DFT results

Crystal	Symmetry	Method	Mean interband ε2 from 800 to 2500 nm
La4Ni2InGe4	C2/m, no. 12	DFT (r2SCAN)	30
Ba6PSe2Cl3	C2/m	r2SCAN+rVV10	0.22
Ni8Bi8SI	P4, no. 75	DFT (r2SCAN)	16
Sc2MgTiO	P4/mmm, no. 123	DFT (r2SCAN)	32
RhNb3Se6	P6_322, no. 182	DFT (r2SCAN)	17
Ti2AuN	P63/mmc	DFT (r2SCAN)	48
Sc2Se	Cmcm, no. 63	DFT (r2SCAN)	16
ScZrCu6	Pmm2, no. 25	DFT (r2SCAN)	34
Zr2GaSb	P2_1/m, no. 11	DFT (r2SCAN)	34
Pd4AuSb	C2/m, no. 12	DFT (r2SCAN)	45
MgTa5C6	C2/m, no. 12	DFT (r2SCAN)	24
SrRuRhAs2	I-4m2, no. 119	DFT (r2SCAN)	15
SrPdSn3	I4mm	DFT (r2SCAN)	30
ScTiCu4ZnAl	P4/mmm	DFT (r2SCAN)	33
YW2Si2	I4/mmm, no. 139	DFT (r2SCAN)	29
TiZnGaAl	Pmmm, no. 47	DFT (r2SCAN)	13